Calculations on CaY2S3 [C2/m] with DFT-r2SCAN yield a magnetic moment of 0.00 μB per atom.

Calculations on Ba2FeSbS5 [Pnma] with r2SCAN+rVV10 yield a magnetic moment of 0.00 μB per atom.

Calculations on LaCuO3 [R-3c] with r2SCAN+U yield a magnetic moment of 0.00 μB per atom.

Calculations on Ag4NiMnAl2O8 [P2/m] with r2SCAN+U (remark: the magnetic order is undecided) yield a magnetic moment of 0.06 μB per atom.

Calculations on ZnBeTe2 [P-4m2] with DFT-r2SCAN yield a magnetic moment of 0.00 μB per atom.

With DFT-r2SCAN, we obtain for CaGa2AlON3 [R3m] a magnetic moment of 0.00 μB per atom.

With DFT-r2SCAN, we obtain for yttrium(II) oxide (YO) [R-3m] a magnetic moment of 0.00 μB per atom.

Calculations on Ra3Ti2SnO9 [P-3m1] with DFT-HSE06 yield a magnetic moment of 0.00 μB per atom.

With DFT-r2SCAN, we obtain for gamma-lithium beryllium silicate a magnetic moment of 0.00 μB per atom.

Calculations on PtSnSe [Pca21] with DFT-r2SCAN yield a magnetic moment of 0.00 μB per atom.

With r2SCAN+rVV10, we obtain for CsPbSb [R-3m] a magnetic moment of 0.00 μB per atom.

Calculations on CsHgSb [I4/mmm] with DFT-r2SCAN yield a magnetic moment of 0.00 μB per atom.

With r2SCAN+U+rVV10, we obtain for Co3Pt4O8Cl6 [P-3] (remark: the magnetic order is undecided) a magnetic moment of 0.43 μB per atom.

Calculations on MgBe2Se3 [Cc] with DFT-r2SCAN yield a magnetic moment of 0.00 μB per atom.

With DFT-r2SCAN, we obtain for ZnInGaAsPS [Cm] a magnetic moment of 0.00 μB per atom.

Calculations on Al5RhTe3O18 [Cmm2] with DFT-r2SCAN yield a magnetic moment of 0.00 μB per atom.

Calculations on KPt2Zn2 [I4/mmm] with DFT-r2SCAN yield a magnetic moment of 0.00 μB per atom.

With DFT-r2SCAN, we obtain for Ba3SiTe4Br2 [Cmc21] a magnetic moment of 0.00 μB per atom.

Calculations on GaAlSb2 [R3m] with r2SCAN+rVV10 yield a magnetic moment of 0.00 μB per atom.

Calculations on Be2GeO4 [Pc] with DFT-r2SCAN yield a magnetic moment of 0.00 μB per atom.

With r2SCAN+U, we obtain for LiMo2O3(OH) [Cm] a magnetic moment of 0.00 μB per atom.

Calculations on Mg4MnO5 [R-3m] with r2SCAN+U yield a magnetic moment of 0.00 μB per atom.

Calculations on NdBO3 [R-3c] with DFT-r2SCAN (remark: 4f moments left out) yield a magnetic moment of 0.00 μB per atom.

Calculations on NdDyBiO4I [P4mm] with DFT-HSE06 (remark: 4f moments left out) yield a magnetic moment of 0.00 μB per atom.